DFT results

tetragonal Ba4In3Zn (P4/mmm) was studied in DFT-r2SCAN, where its rigidity modulus equals 15.1 GPa, its Young's modulus of elasticity equals 37.4 GPa, its Poisson ratio equals 0.24, its mass per unit volume equals 5.29 g/cm3, its K equals 24.1 GPa and its universal elastic anisotropy (AU) equals 1.0.
Within DFT-r2SCAN, orthorhombic AlIr3Ti2 (Cmmm) is found to have a D(EF) of 0.86 per eV per atom.
Within r2SCAN+rVV10, cubic BaCl8Sr3 (Pm-3m) is found to have a me* of 0.74 mₑ.
monoclinic Fe2Ni (C2/m) was studied in DFT-r2SCAN, where its occupation n_3d per Fe atom equals 6.7, its DOS-weighted average of E − EF over occupied Fe 3d states equals -2.91 eV, its occupation n_3d per Ni atom equals 8.8 and its DOS-weighted average of E − EF over occupied Ni 3d states equals -2.51 eV.